When Zr5Ga in Cmmm is calculated with r²SCAN, the V/N is 21.5 A^3/atom.
We ran HSE on Ga1 Hf1 Ta1 in Ima2, No. 46 and found that its computed Eg is 0.00 eV.